DFT results

Task: estimate the DFT (r2SCAN) result for WRu in P4/mmm.
Answer: total magnetic moment per atom 0.00 μ_B/atom

Q: What does DFT (r2SCAN) give for Y3Zn2Al2Si4As in R3m?
A: The total magnetic moment per atom is 0.00 μ_B/atom.

Task: estimate the DFT (r2SCAN) result for Ti4TaNb2C2N5 in R-3m.
Answer: total magnetic moment per atom 0.00 μ_B/atom

Task: estimate the DFT (r2SCAN) result for CaGa2Al2As4 in P-3m1.
Answer: total magnetic moment per atom 0.00 μ_B/atom

Q: What does DFT (r2SCAN) give for HfTi3N5 in Cmcm?
A: The total magnetic moment per atom is 0.00 μ_B/atom.

Q: What does r²SCAN+D4 give for Ce2CH2 in P-3m1 (remark: the magnetic order is undecided)?
A: The total magnetic moment per atom is 0.37 μ_B/atom.

Q: What does DFT (r2SCAN) give for Ta4C3S2 in R3m?
A: The total magnetic moment per atom is 0.00 μ_B/atom.

Task: estimate the DFT (r2SCAN) result for Sr2BiScO6 in P21/c.
Answer: total magnetic moment per atom 0.00 μ_B/atom

Q: What does DFT (r2SCAN) give for CuB4S5 in C2/m?
A: The total magnetic moment per atom is 0.00 μ_B/atom.

Task: estimate the r²SCAN+rVV10 result for ZnSb2 in Pna21.
Answer: total magnetic moment per atom 0.00 μ_B/atom

Task: estimate the DFT (r2SCAN) result for LiBa2UO4N in P4/mmm.
Answer: total magnetic moment per atom 0.00 μ_B/atom

Task: estimate the r²SCAN+rVV10 result for KMgP in P4/nmm.
Answer: total magnetic moment per atom 0.00 μ_B/atom